compound  space group  case  theory  remark  result
rhombohedral BiAsSe3  R3m  Si atom occupying an As lattice site (SiAs), on 1 of 7 sublattice sites  r²SCAN+rVV10  -  total magnetization of the cell 1 μB; maximum spin magnetic moment on a single atom 0.258 μB
hexagonal Ta2WVS8 (tantalum tungsten vanadium sulfide)  P-6m2  Br atom occupying a S lattice site (Br_S) (site 4 of 4), on 1 of 24 sublattice sites  r²SCAN+rVV10  doubtful  total magnetization of the cell 4.843 μB
monoclinic Be2ZnSe3 (beryllium zinc selenide)  Cc  As atom occupying a Se lattice site (AsSe) (site 1 of 3), on 1 of 18 sublattice sites  r²SCAN  -  total magnetization of the cell 0.998 μB; maximum spin magnetic moment on a single atom 0.255 μB
rhombohedral GaAl6N3P4  R3m  neutral missing Al atom (VAl) (site 1 of 6), 42 atoms per supercell  HSE06  doubtful  total magnetization of the cell 0.500 μB; maximum spin magnetic moment on a single atom 0.072 μB
rhombohedral calcium nitride hydride (Ca2NH)  R-3m  neutral missing H atom (VH), 28 atoms per supercell  r²SCAN  -  total magnetization of the cell 1 μB; maximum spin magnetic moment on a single atom 0.019 μB
Li2SiTeO6  R3  V substituting for Te, 1 in 7  PBEsol  -  total magnetization of the cell 1 μB; maximum spin magnetic moment on a single atom 0.167 μB
monoclinic La2WO6 (lanthanum tungsten oxide)  P21/c  Cl atom occupying an O lattice site (ClO) (site 2 of 3), 4.17% Cl-doped  r²SCAN  -  total magnetization of the cell 1 μB
AgHg2InTe4  I-42m  Bi substituting for Te, 1 in 16  BLYP  doubtful  total magnetization of the cell 0.003 μB; maximum spin magnetic moment on a single atom 0.000 μB
monoclinic InVO4  C2/m  Te substituting for In (site 1 of 2), 25% Te  LDA+U  -  total magnetization of the cell 1 μB; maximum spin magnetic moment on a single atom 0.306 μB
Ba2F2BrI  P4mm  S substituting for Br, 1 in 4  N12  -  total magnetization of the cell 1.001 μB
triclinic NiSe2V2O10  P-1  neutral Ni self-interstitial (Ni_i), 30 atoms per supercell  r²SCAN+rVV10  -  total magnetization of the cell 6 μB; maximum spin magnetic moment on a single atom 1.652 μB
rutile GeO2  P42/mnm  Li substituting for Ge, 1 in 8  r²SCAN+D3(BJ)  -  total magnetization of the cell 3 μB; maximum spin magnetic moment on a single atom 0.370 μB
monoclinic MgMnF4 (magnesium manganese fluoride)  P21/c  Br atom occupying a F lattice site (BrF) (next to 1 Mg and 2 Mn), on 1 of 24 sublattice sites  HLE16  -  total magnetization of the cell 0.000 μB; maximum spin magnetic moment on a single atom 4.743 μB
orthorhombic Ti5Pt5Ge3Si2  Imm2  neutral antisite Pt on the Si sublattice (PtSi), 30 atoms per supercell  r²SCAN  doubtful: the moment doesn't fit the electron count, so bands are partly filled on this k-mesh  total magnetization of the cell 1.555 μB; maximum spin magnetic moment on a single atom 0.267 μB
Ba4Ti3O10  Fmm2  V substituting for Ti (site 1 of 2), 1 in 6  PBEsol  doubtful: the moment doesn't fit the electron count, so bands are partly filled on this k-mesh  total magnetization of the cell 0.875 μB; maximum spin magnetic moment on a single atom 0.554 μB
FeTi2O5  Cmcm  neutral O vacancy (next to 2 Fe and 2 Ti), 48-atom cell  PBEsol0  doubtful: differences from other cells or methods may come from unequal k-meshes, smearings or other settings  total magnetization of the cell 24 μB
monoclinic ordered MgBr0.5I1.5  Pm  neutral missing I atom (VI) (site 3 of 3), 24 atoms per supercell  optB88-vdW  -  total magnetization of the cell 1 μB; maximum spin magnetic moment on a single atom 0.039 μB
trigonal CrTiHfN3 (chromium titanium hafnium nitride)  P3m1  neutral missing Hf atom (VHf), 24 atoms per supercell  PBEsol  not the ground state; doubtful  total magnetization of the cell 8.275 μB
LiNbO3-type zinc metastannate  -  Ru atom occupying a Zn lattice site (RuZn), on 1 of 8 sublattice sites  PBEsol  doubtful: the moment doesn't fit the electron count, so bands are partly filled on this k-mesh  total magnetization of the cell 0.517 μB; maximum spin magnetic moment on a single atom 0.327 μB
MnHfF6  Fm-3m  Nb substituting for Hf, 1 in 4  r²SCAN+rVV10  -  total magnetization of the cell 21 μB; maximum spin magnetic moment on a single atom 4.435 μB
triclinic potassium manganese chloride (KMnCl3)  P-1  Cr atom occupying a Mn lattice site (CrMn), on 1 of 6 sublattice sites  r²SCAN  -  total magnetization of the cell 1 μB; maximum spin magnetic moment on a single atom 4.386 μB
B2 cobalt aluminide  -  Hf atom occupying an Al lattice site (HfAl), 12.5% Hf-doped  MS-PBEl  doubtful  total magnetization of the cell 1.814 μB
monoclinic NaAlPO4F  C2/c  neutral missing F atom (VF), 48 atoms per supercell  PBEsol  -  total magnetization of the cell 1 μB; maximum spin magnetic moment on a single atom 0.052 μB
Ba3HfTi2O9  Amm2  N substituting for O (next to 2 Ti), 5.56% N  r²SCAN  -  total magnetization of the cell 1.002 μB; maximum spin magnetic moment on a single atom 0.549 μB
AgTlGeF6  P312  O substituting for F, 16.7% O  PBEsol  -  total magnetization of the cell 1 μB; maximum spin magnetic moment on a single atom 0.391 μB
sphalerite zinc telluride  -  Ta atom occupying a Zn lattice site (TaZn), on 1 of 16 sublattice sites  r²SCAN+rVV10  -  total magnetization of the cell 3 μB; maximum spin magnetic moment on a single atom 1.625 μB
rhombohedral Ca4IrO6 (calcium iridium oxide)  R-3c  Hf atom occupying a Ca lattice site (HfCa) (6-fold site), on 1 of 16 sublattice sites  r²SCAN  -  total magnetization of the cell 1.999 μB; maximum spin magnetic moment on a single atom 0.529 μB
TaMoReSe6 (tantalum molybdenum rhenium selenide)  -  As atom occupying a Se lattice site (AsSe) (next to 1 Mo and 2 Re) in a sheet, on 1 of 18 sublattice sites  r²SCAN  -  total magnetization of the cell 1 μB; maximum spin magnetic moment on a single atom 0.299 μB
rhombohedral Ra2AsI  R-3m  neutral missing I atom (VI), 28 atoms per supercell  r²SCAN  -  total magnetization of the cell 1 μB; maximum spin magnetic moment on a single atom 0.016 μB
zircon-type ScVO4  I41/amd  Ge substituting for O, 1 in 24  PBEsol  doubtful: the moment doesn't fit the electron count, so bands are partly filled on this k-mesh  total magnetization of the cell 1.787 μB; maximum spin magnetic moment on a single atom 0.711 μB
tetragonal WFePd6 intermetallic  P4/mmm  Cu atom occupying a Fe lattice site (CuFe), on 1 of 4 sublattice sites  HSE06  -  total magnetization of the cell 14.02 μB; maximum spin magnetic moment on a single atom 3.911 μB
KNaTeBr6  P312  neutral K interstitial, 27-atom cell  PBEsol  doubtful  total magnetization of the cell 0.259 μB; maximum spin magnetic moment on a single atom 0.033 μB